Computed values

Calculations on the neutral V_{P} defect in InPO4 (space group I41/amd, #141) (36 atoms/cell) with r2SCAN+D3(BJ)-ATM yield a M_tot per cell of 1 μB and a maximum atom-resolved spin moment of 0.677 μB.

Calculations on the neutral Mo_{i} defect in Mo2VReTe8 (space group Imm2, #44) (24 atoms/cell) with DFT-LDA (remark: doubtful: the moment doesn't fit the electron count, so bands are partly filled on this k-mesh) yield a M_tot per cell of 0.912 μB and a maximum atom-resolved spin moment of 0.845 μB.

Calculations on vanadium replacing Hf in HfO2 (space group P42/nmc, #137) (x_V = 6.25%) with r2SCAN meta-GGA yield a M_tot per cell of 1 μB and a maximum atom-resolved spin moment of 0.818 μB.

Calculations on the Cl_{S} defect in stannite Cu2ZnGeS4 (space group I-42m, #121) (x_Cl = 5%) with DFT (PBEsol) yield a M_tot per cell of 0.998 μB and a maximum atom-resolved spin moment of 0.164 μB.

Calculations on Ti substituting for La in LaAlWO6 (space group P312) (1 in 6) with DFT (PBEsol) yield a M_tot per cell of 1 μB and a maximum atom-resolved spin moment of 0.420 μB.

Calculations on the I_{Te} defect (next to 1 Cd and 3 Mg) in Mg3Cd3S4Te2 (space group P3m1, #156) (1/8 substitution) with DFT (PBEsol) (remark: doubtful) yield a M_tot per cell of 0.399 μB and a maximum atom-resolved spin moment of 0.014 μB.

Calculations on Al substituting for Sn in HfSnS4 (space group P-3m1) (25% Al) with r2SCAN+rVV10 (remark: doubtful: the moment doesn't fit the electron count, so bands are partly filled on this k-mesh) yield a M_tot per cell of 0.510 μB and a maximum atom-resolved spin moment of 0.172 μB.

With DFT-LDA, we obtain for the neutral V_{Fr} defect in Fr2NaAsBr6 (space group Fm-3m, #225) (40 atoms/cell) (remark: doubtful) a M_tot per cell of 0.001 μB and a maximum atom-resolved spin moment of 0.000 μB.

With r2SCAN+rVV10, we obtain for a neutral Na vacancy (site 3 of 4) in Na5InS4 (space group P21/m) (40-atom cell) (remark: doubtful: the moment doesn't fit the electron count, so bands are partly filled on this k-mesh) a M_tot per cell of 0.746 μB and a maximum atom-resolved spin moment of 0.066 μB.

Calculations on the Mn_{Ni} defect (next to 12 Ni) in Ni7Sn (space group Fm-3m, #225) (1/28 substitution) with DFT-LDA (remark: doubtful) yield a M_tot per cell of 8.988 μB.

Calculations on the Rb_{Sr} defect in SrCu2O2 (space group I41/amd, #141) (1/6 substitution) with r2SCAN meta-GGA yield a M_tot per cell of 1 μB and a maximum atom-resolved spin moment of 0.132 μB.

Calculations on the neutral H_{i} defect in KCrSeTe (space group R3m, #160) (28 atoms/cell) with r2SCAN meta-GGA yield a M_tot per cell of 20 μB and a maximum atom-resolved spin moment of 3.205 μB.

Calculations on the neutral V_{N} defect (site 4 of 6) in InGa3Al2N6 (space group P3m1, #156) (36 atoms/cell) with DFT-LDA (remark: doubtful) yield a M_tot per cell of 0.000 μB and a maximum atom-resolved spin moment of 0.000 μB.

With r2SCAN meta-GGA, we obtain for the La_{Ti} defect in TiO2-II (space group Pbcn, #60) (1/8 substitution) a M_tot per cell of 1 μB and a maximum atom-resolved spin moment of 0.356 μB.

Calculations on the Mg_{In} defect (site 1 of 2) in RbAcIn2Br6 (space group R3, #146) (1/6 substitution) with TASK yield a M_tot per cell of 1 μB and a maximum atom-resolved spin moment of 0.196 μB.

With r2SCAN+rVV10, we obtain for Ni substituting for Al in Al2O3 (space group Pbcn) (1 in 16) a M_tot per cell of 1 μB and a maximum atom-resolved spin moment of 0.862 μB.